Simulation summary

Within r2SCAN for the defects, against the other code's G0W0 band edges, ordered Sr₂Ge₀.₅Si₀.₅B₂O₇ in P4̄ is found to have a Fermi-level limit for hole doping measured upward from the one-shot GW valence band top of 2.72 eV and an n-type dopability limit EC − EF (EC from one-shot GW) of 3.67 eV. Within Boltzmann equation in r2SCAN+U, with Al's mass set to 52, AlCrO₂(OH)₂ in Pm (temperature: 300, grain: 20, mass of: Al, mass: 52.0) is found to have an average frequency-normalised phonon broadening at room temperature from Boltzmann transport in r2SCAN+U with a modified mass for one element of 0.73 %, a fraction of κL due to wave-like tunneling at room temperature from the r2SCAN+U Boltzmann transport equation with one element's atomic mass altered of 0.73 %, a τ_4ph⁻¹/τ_tot⁻¹ of heat-carrying modes (300 K, BTE, r²SCAN+U, modified mass for one element) of 2.8 % and a κ-weighted median phonon MFP at room temperature with mass substitution on one element (Boltzmann transport, r2SCAN with Hubbard U) of 55.9 nm. Within r2SCAN, a (314̄2)-oriented surface of Co₃RhSn₃Ge₃Te₆ in R3̄ (spin-paired calculation) is found to have a surface energy per unit area of 0.8 J m-2. Ca₄Al₅O₁₀(AsO₄) in Cm (gap: G0W0) was studied in the Bethe-Salpeter equation (on r2SCAN's bands), where its BSE binding energy of the lowest singlet exciton equals 0.920 eV, its energy separation from S1 to the first bright excitonic state equals 0.000 meV, its offset above S1 of the lowest singlet exciton that is not optically dark equals 0.000 meV, its total oscillator strength of the lowest bright exciton equals 0.53 per nm³, its first bright exciton's oscillator strength in its most strongly absorbed polarisation equals 1.6 per nm³ and its exciton singlet–triplet splitting equals 594.9 meV. Within Boltzmann equation in PET-MAD, on a structure that the potential relaxed and DFT didn't, Cu₃Cd₂SbO₆ in P6₃/mcm (temperature: 300, grain: 50) is found to have a κl,avg (grain size 50 nm, 300 K, MLIP-BTE) of 3.18 W m⁻¹ K⁻¹. Within r2SCAN, Co₅Ga₈ in I4₁/a is found to have a volume per atom of 13 Å3/atom. HfTa2Nb3Ga2 in Pmm2 was studied in r2SCAN, where its total magnetic moment per atom equals 0.0 μB/atom. Within PBEsol, a (210)-oriented surface of ZrNb₂W in Fm3̄m is found to have a vacuum work function of 3.9 eV. Within r2SCAN0, Lu₂ZrO₅ in Cmcm is found to have a total magnetic moment per atom of 0.0 μB/atom. BaMgBe4 in P6/mmm (spin-orbit: if heavy) was studied in isotropic Eliashberg theory in r2SCAN, where its Tc from the isotropic Eliashberg equations using r2SCAN with any SOC correction applied equals 1.9 K. Within r2SCAN, MnP-type NiSi is found to have a degree of current spin polarization (negative when minority-spin dominated) of 0.00 %, a smallest principal plasma frequency of 5.06 eV, a maximum plasma frequency over all directions of 5.71 eV, a resistivity × mean free path (ρλ) of 12.9 10⁻¹⁶ Ω m², a ρλ figure of merit along the optimum axis of 10.9 10⁻¹⁶ Ω m² and a highest ρλ among the transport axes of 15.2 10⁻¹⁶ Ω m². Within r2SCAN+rVV10, ordered Hg₂GaTe₃I₀.₅Br₀.₅ in P1 is found to have a total magnetic moment per atom of 0.0 μB/atom. Within r2SCAN, La6Al14Sn18Ge2Sb19 in P-3m1 is found to have an incompressibility of 51 GPa. Bi3Ni2MnO3(PO4)3 in P-1 was studied in r2SCAN+U (remark: the magnetic order is undecided), where its maximum local magnetic moment equals 4.19 μB, its net magnetization equals 0.00 T and its energy of the lowest non-ferromagnetic order relative to the ferromagnetic state equals -3 meV per magnetic atom. Within Boltzmann equation in PET-MAD, on a structure that the potential relaxed and DFT didn't, PtSiS in P2₁3 (temperature: 300) is found to have an average lattice thermal conductivity at room temperature from the Boltzmann transport equation with a machine-learned potential of 41.72 W m⁻¹ K⁻¹, a lattice contribution to the thermal conductivity at room temperature, maximum over all directions (Boltzmann transport, machine-learnt potential) of 41.72 W m⁻¹ K⁻¹, a LTC in the most thermally resistive direction at room temperature from the phonon Boltzmann equation with MLIP force constants of 41.72 W m⁻¹ K⁻¹, a κL anisotropy (max/min) at room temperature from the phonon BTE with an ML potential of 1.00, a directionally averaged lattice thermal conductivity κL of the isotopically pure crystal at room temperature from the phonon BTE with an ML potential of 42.88 W m⁻¹ K⁻¹ and a mode-averaged relative phonon linewidth ⟨Γ/ω⟩ (MLFF + BTE, 300 K) of 0.25 %. PbS₂ in P3̄m1 was studied in r2SCAN, where its total magnetic moment per atom equals 0.0 μB/atom. Nb₄MoBe₂Si in I4/mcm (spin-orbit: if heavy) was studied in r2SCAN, where its phonon-limited resistivity at room temperature along the most conductive direction (r2SCAN, with any spin-orbit correction) equals 65.09 μΩ-cm, its resistivity anisotropy ρ_max/ρ_min (r2SCAN, with any spin-orbit correction) equals 1.07, its ρph(77 K) from Ziman's formula (r2SCAN, with any SOC correction) equals 8.62 μΩ-cm, its r2SCAN phonon-limited temperature coefficient of resistivity α at room temperature with any correction for spin-orbit coupling equals 0.384 % per K, its Drude momentum relaxation time of electrons at room temperature in r2SCAN, with any spin-orbit coupling correction included equals 10.1 fs and its Drude plasma frequency from r2SCAN, SOC-corrected where applicable equals 2.67 eV. CsAgF₂ in P4/mmm was studied in HSE06 with spin-orbit coupling where it matters, averaged at 300 K, over all directions, where its avg. mh* at the HSE06 level equals 1.01 mₑ. Within r2SCAN, YBO₃ in R3̄c is found to have a r2SCAN full-QHA average linear CTE at room temperature of 2.4 ppm/°C and a r²SCAN fraction of the positive part of CTE(300 K) compensated by modes with γi < 0 of 44 %. Li4Ag3Fe2Cr3O16 in Cm was studied in r2SCAN+U, where its enthalpy of formation equals -1.6 eV per atom. Ba₂AuP in Fm3̄m (temperature: 600, bands: hse06, carriers: electrons, doping: 19) was studied in strained cells' stresses (r2SCAN+rVV10), where its AMSET input longitudinal modulus equals 78 GPa. The (114) surface of ScCuAl4 in I4/mmm was studied in r2SCAN, where its surface energy per unit area equals 1.4 J m-2. Ni11BeGe4 in I4/mmm was studied in r2SCAN, where its enthalpy of formation equals -0.2 eV per atom. SnO in P31c was studied in HSE06, on the structure from r2SCAN+rVV10, where its electronic contribution to the relative permittivity at the HSE06 level equals 6.96.